Calculated properties

We ran PBE0-D3(BJ) on the gas-phase reaction GaF3(CO) → GaF3 + CO and found that its Ga-C bond distance to the departing ligand in the reactant complex is 2.270 Å, its total Wiberg-Mayer bond order to the leaving ligand is 0.42, its relaxed stretching force constant of the bond being broken is 49 N/m, its Bader fragment charge of the leaving ligand before dissociation is 0.10 e and its ΔE_elec for dissociation into unrelaxed fragments is 64 kJ/mol. We ran PBE0-D3(BJ) on the gas-phase reaction GaMe2Et → GaMeEt + Me and found that its Ga-C bond distance to the departing ligand in the reactant complex is 1.966 Å, its total Wiberg-Mayer bond order to the leaving ligand is 0.87, its relaxed stretching force constant of the bond being broken is 224 N/m, its Bader fragment charge of the leaving ligand before dissociation is -0.44 e and its ΔE_elec for dissociation into unrelaxed fragments is 358 kJ/mol.